DFT results

Compound & Case & Functional & Remark & Reverse H/D kinetic isotope effect at 125 °C & Reverse H/D kinetic isotope effect at 400 °C \\
\hline
O dangling bond (backed by one Si) near the interface of SiO2 on the polar faces of 4H-SiC & 3.3 Å into the amorphous SiO2 from interface 1, the Si face, (0001), of 4H-SiC against SiO2, total charge +1, reaction: among the atoms of O-H + H on an anion, a step that breaks Si-C, O-H and O-H and forms C-H and O-H & r2SCAN + harmonic transition-state theory & one path at one site in one model; a more direct path may be much lower; an end point may not be fully relaxed; more than one step, with one saddle converged; the path dips below its end; only H's modes are counted; no tunnelling; the same calculation in HSE06 missed its lab check & 4.3 & 2.5 \\
threefold-coordinated Si atom with one dangling bond and three O neighbours, near the interface between SiO$_2$ and Si(001) & 3.1 Å into the amorphous SiO2 from interface 1, total charge 0, reaction: Si• + NH3 → Si-NH2 + H & r2SCAN + harmonic transition-state theory & one path at one site in one model; the bonds that change differ from those named; the products have a lower arrangement; only H's modes are counted; no tunnelling; not checked against measurements & 1.3 & 1.4 \\
threefold-coordinated Ge with a dangling bond, bonded to two Ge and one Si, near the interface of SiO$_2$ on strain-relaxed Si$_{0.25}$Ge$_{0.75}$(001) & 0.5 Å into the Si0.25Ge0.75 from interface 2, total charge +1, reaction: Ge-H → bare Ge + H in a nearby bond & r2SCAN + harmonic transition-state theory & one path at one site in one model; the products have a lower arrangement; only H's modes are counted; no tunnelling; the same calculation in HSE06 missed its lab check & 2.0 & 1.6 \\
threefold-coordinated Ga atom with one dangling bond and three As neighbours, near the interface between HfO$_2$ and GaAs(110) & 1.0 Å into the GaAs from interface 2, the lower (110) face of GaAs against HfO2, total charge 0, reaction: Ga• + H2O → Ga-OH + H & r2SCAN + harmonic transition-state theory & one path at one site in one model; the released atom ends up bonded, not free; only H's modes are counted; no tunnelling; not checked against measurements & 2.3 & 1.8 \\
threefold-coordinated Ga atom with one dangling bond and three N neighbours, near the interface between HfO$_2$ and GaN(0001) & 0.7 Å into the GaN from interface 1, the Ga face, (0001), of GaN against HfO2, total charge 0, reaction: Ga• + NH3 → Ga-NH2 + H & r2SCAN + harmonic transition-state theory & one path at one site in one model; the released atom ends up bonded, not free; the products have a lower arrangement; the end differs between HSE06 and r2SCAN; only H's modes are counted, with one too many at the saddle; no tunnelling; not checked against measurements & 0.9 & 1.0 \\